Simulation summary

Within RPBE//rev-vdW-DF2, CH$_3$CHCH$_3$ adsorbed on the Al-terminated Ni$_2$Al$_3$(10$\bar{1}$1) surface (remark: the same calculation in rev-vdW-DF2 missed its lab check) is found to have a formation energy (reference species: CH$_4$(g), H$_2$(g)) of 1.95 eV. The reaction O-H* + AlMe3 → O-AlMe2* + CH4 (first ligand exchange) on GaN(0001) with three quarters of the topmost Ga atoms bearing OH and the remaining quarter bearing H$_2$O (1.05 nm² cell) was studied in r2SCAN+rVV10 (remark: other bonds change too; the polar slab has an unscreened field), where its ZPE shift of the forward reaction barrier, from the adsorbed state equals -0.08 eV and its ZPE correction to the adsorption energy of the unreacted adsorbed state equals 0.07 eV. Si-doped MgZnO$_2$ (Pmc2₁), 12.5% Si_Mg, 2.6×10²¹ cm⁻³ (ordered alloy, periodic array of neutral dopants, at the undoped r2SCAN lattice, no spin-orbit coupling) was studied in LAK on r2SCAN geometries (remark: not checked against measurements), where its free electrons per dopant equals 2. Within transition-state theory on r2SCAN+rVV10, the reaction O-Ti(OEt)3* + H → O-Ti(OEt)2* + EtOH (ligand's removal by a hydrogen atom; following O-H* + Ti(OEt)4 → O-Ti(OEt)3* + EtOH; the grafted Ti is bonded to one O of the surface) on (101)-oriented alpha-cristobalite SiO$_2$ with a silanol number of 4.9 OH/nm2 (all single silanols) (1.63 nm² cell) (remark: not checked against measurements) is found to have a log10 of the barrier-crossing rate in s⁻¹ per vacant site from the gas phase at 100 °C and 1 Torr of 2.4, a log10 of the barrier-crossing rate in s⁻¹ per vacant site from the gas phase at 200 °C and 1 Torr of 2.9, a log10 of the barrier-crossing rate in s⁻¹ per vacant site from the gas phase at 300 °C and 1 Torr of 3.2 and a log10 of the barrier-crossing rate in s⁻¹ per vacant site from the gas phase at 400 °C and 1 Torr of 3.4. Within optB88-vdW//rev-vdW-DF2, Co(CO)$_4$ on Si-terminated CoSi$_2$(111) with 5.4 Co atoms per nm² preadsorbed (1.12 nm² cell) (remark: the same calculation in rev-vdW-DF2 missed its lab check on clean surfaces; an adsorbed state may be short-lived; it may split as it lands) is found to have an adsorption energy (negative values indicate binding) of -3.28 eV and a change in adsorption energy relative to the clean surface (positive = weaker binding) of -1.47 eV. Within r²SCAN, AlN (space group P6_3mc) doped with 6.7×10²⁰ cm⁻³ of C replacing 1.39% of the Al atoms (periodic array of neutral dopants, at the undoped r2SCAN lattice, site symmetry m, no spin-orbit coupling) (remark: not checked against measurements; another form is close in energy, and other methods may prefer it; one dopant per cell can't show mixed charge states) is found to have a number of itinerant carriers in the host bands per dopant of 0.00. a 6-layer stack of WSe2 in AbA CaC AbA CaC AbA BcB stacking (sites lettered from the bottom, anions in capitals) was studied in HSE06-D3(BJ) on r2SCAN+rVV10 geometries (remark: not checked against measurements), where its out-of-plane potential difference (top minus bottom, in vacuum) equals -46.5 mV and its out-of-plane polarization P_2D (positive upward) equals -0.412 pC/m. Within r²SCAN, an O atom (bonded to 3 Ga; 2.73 Å from the defect) at an O vacancy holding one H (charge -1; as H on metal; the missing O was bonded to 2 Ga and 1 Zn; nearest metals Ga at 1.6 Å, Ga at 1.6 Å, Zn at 2.3 Å, Ga at 2.9 Å and Ga at 3.1 Å) in amorphous Ga-Zn oxide (Ga:Zn = 5:1) (remark: such values missed their lab check; a learned potential made the glass; metals trap two of the electrons) is found to have a ¹⁷O quadrupolar coupling constant C_Q of 5.69 MHz and an electric field gradient asymmetry parameter of 0.42. Within r²SCAN, a Sb dopant on an Al site (SbAl) in AlOs (Pm$\bar{3}$m, no. 221) is found to have a net Bader charge of antimony of 0.72 e, a μ(Sb) of 0 Bohr magnetons, a V$_{rel}$ of 6.5 Å³, a nearest Sb–Os separation of 2.63 Å and a nearest Sb–Al separation of 3.05 Å. Within RPBE//rev-vdW-DF2, CH$_2$C(O)CHC(CH$_2$)O* dissociation to CH$_2$C(O)CHC(CH)O* + H* at the (100) surface of rhodium is found to have a forward activation barrier from the adsorbed reactant of 0.78 eV. An O atom (bonded to 3 Ga; 2.79 Å from the defect) at an O vacancy (charge +2; the missing O was bonded to 1 In and 2 Ga; nearest metals Ga at 2.6 Å, In at 2.6 Å, Ga at 2.8 Å, Ga at 3.0 Å and Ga at 3.2 Å) in amorphous indium gallium zinc oxide with an atomic ratio of In:Ga:Zn = 1:4:1 was studied in r²SCAN (remark: not checked against measurements; a learned potential made the glass; without the cell's charged background, about 0.2 eV higher per unit of positive charge; with the core hole its sign may differ), where its initial-state contribution to the O 1s binding energy shift from the average over O atoms in the defect-free film equals -0.40 eV and its initial-state chemical shift of the O 1s XPS binding energy from the same atom's defect-free value equals 0.25 eV. A Zn atom (bonded to 5 O; to 4 O without the defect; 3.38 Å from the defect) at an O vacancy holding one H (charge -1; as H on metal; the missing O was bonded to 1 In, 2 Ga and 1 Zn; nearest metals Ga at 1.8 Å, Ga at 2.2 Å, In at 2.5 Å, Ga at 3.0 Å and Zn at 3.2 Å) in amorphous indium gallium zinc oxide with an atomic ratio of In:Ga:Zn = 3:2:1 was studied in LAK on r2SCAN geometries (remark: such values missed their lab check; a learned potential made the glass; it may ionize in a larger cell; metals trap two of the electrons, and in HSE06 such forms are almost never as stable as charge +1; includes a lasting rearrangement of the glass; the sign means little, as η is near 1), where its nuclear quadrupole coupling constant C_Q of ⁶⁷Zn equals 20.4 MHz. Within PBE0-D3(BJ)//ωB97X-D3(BJ), the gas-phase ligand exchange Cu(acac)2 + AlI3 → Cu(acac)I + Al(acac)I2 (acac: acetylacetonate) (remark: not checked against measurements) is found to have a Δ$_r$H(298 K) of -144.5 kJ mol⁻¹. An ordered monolayer of the phosphonic acid C18H39O3P (R-PO(OH)2 → RPO3H* + H*, R = octadecyl, H* on a surface anion) on bare monoclinic ZrO2(001) was studied in r2SCAN+rVV10 on rev-vdW-DF2 geometries (remark: this kind of calculation missed its lab check; at one density or more, includes a rearrangement of the surface; at one density or more, protons moved, so the layer isn't quite the equation's product), where its packing density with the lower energy per molecule (2.48 vs. 3.73) equals 2.48 molecules/nm². Within DD-RSH-CAM, a Nb dopant on a Bi site (NbBi) in BiSbTe$_3$ (P2/m, no. 10) (an ordered alloy) (remark: an unsure finite-size correction; a charge may not be stable; this method missed its lab check on levels) is found to have a ZPL (e⁻ capture at q = +1) of 0.31 eV, a lattice relaxation energy for electron capture by the +1 charge state of 0.11 eV, a PL band maximum ħω_max for radiative capture of a CBM electron in charge state +1 of 0.20 eV and a FWHM at room temperature of the luminescence from electron capture by a centre of charge +1 of 0.18 eV. A Ti dopant on a Mg site (TiMg) in B1 MgO (charge +1, spin 1/2, about D4h symmetry, nucleus: Ti with 6 O at 2.01 to 2.09 Å, part of the defect and with the most spin) was studied in HSE06 (remark: transition-metal guests' couplings missed their lab check; much of the isotropic part may be the PAW potential's error; the orbital term is left out, and may be large), where its ⁴⁷Ti Fermi contact term a$_{iso}$ equals 43.8 MHz.